Calculated properties

1. Li$_{2}$V$_{4}$O$_{9}$ (#85): r2SCAN+U+rVV10 formation enthalpy -2.38 eV/atom
2. SrCa$_{5}$Sn$_{3}$ (#156): DFT (PBE) net magnetization 0.00 μB/atom
3. Ni$_{2}$Ga$_{3}$Sb (#166): r2SCAN meta-GGA net magnetization 0.00 μB/atom
4. MnCoSb (#129): r2SCAN meta-GGA formation enthalpy -0.17 eV/atom
5. Eu$_{2}$SiN$_{3}$H (#71): r2SCAN meta-GGA G-modulus 103 GPa, Young's modulus E 252 GPa
6. Nb$_{2}$HgC (#194), without spin polarization: r2SCAN meta-GGA cell volume per atom 15.7 Å^3/atom
7. BiThUN$_{2}$ (#129): r2SCAN meta-GGA (remark: the magnetic order is undecided) net magnetization 0.34 μB/atom
8. Nb$_{3}$Mn$_{3}$C (#109), double counting: fixed, kelvin: 600: PBEsol+DMFT at 600 K with a fixed double counting, paramagnetic band gap of the paramagnetic state from DMFT 0.0 eV, long-time μ$_{loc}$ (DMFT) 2.1 Bohr magnetons, equal-time local moment from DMFT 2.83 Bohr magnetons
9. LiMnBO$_{3}$ (lithium manganese borate) (#2), double counting: following, kelvin: 600: PBEsol+DMFT at 600 K smaller of the magnetic-ion shares of the valence and conduction band edge states in DMFT, taken as 0 when no gap exists or a wide band sets it 0.0 %, DMFT average long-lived local moment per Mn atom 4.9 Bohr magnetons
10. K$_{4}$PdPtTe$_{4}$ (#47): r2SCAN meta-GGA net magnetization 0.00 μB/atom
11. Na$_{4}$FeO$_{4}$ (sodium ferrate(IV)) (#82): r2SCAN meta-GGA (remark: the magnetic order is undecided) net magnetization 0.00 μB/atom
12. Au$_{4}$OF$_{2}$ (#122): r2SCAN+rVV10 cell volume per atom 16.6 Å^3/atom
13. Cs$_{2}$Pa(O$_{2}$)F$_{5}$ (#1): HSE06 hybrid DFT theoretical smallest direct gap 4.13 eV
14. WFe$_{2}$Be (#225): DFT (PBE) K$_{0}$ 257 GPa
15. Ir$_{3}$TeBr$_{7}$ (#156): r2SCAN+rVV10 net magnetization 0.00 μB/atom
16. CaCr2Se4 (Fd-3m): r2SCAN meta-GGA largest atomic magnetic moment 3.03 Bohr magnetons, μ_0M_s 0.41 T, min(E$_{non}$-FM) − E$_{FM}$ 29.1 meV per magnetic atom
17. Hf2Rh (I4/mcm): DFT (PBE) cell volume per atom 19.7 Å^3/atom
18. BaCo$_{2}$(PO$_{4}$)$_{2}$·H$_{2}$O (#5): r2SCAN+U net magnetization 0.00 μB/atom
19. K$_{2}$Mn$_{3}$S$_{4}$ (#13): DFT (PBE) cell volume per atom 22.9 Å^3/atom
20. TaNS (#186): r2SCAN+rVV10 net magnetization 0.00 μB/atom
21. Ta12Re4PdSe2 (I4/mmm): r2SCAN meta-GGA formation enthalpy -0.38 eV/atom
22. NaCuTe (C2/m): r2SCAN+rVV10 formation enthalpy -0.57 eV/atom
23. NaFeSiF$_{7}$ (#12): r2SCAN meta-GGA cell volume per atom 13.3 Å^3/atom
24. Hf3TeSe5 (P31m): r2SCAN+rVV10 formation enthalpy -1.44 eV/atom